Computed values

At the rVV10 level, ordered SnS₀.₂₅Se₀.₇₅ (#8) (remark: doubtful: the k-mesh, or the interpolation on it, may be too coarse) shows an energy relative to the Pm order of 0.344 meV/atom.

According to SCAN, TiPt6Si6 (P6/mmm) (at 10 GPa) has a volume of 14.2 Å³ per atom.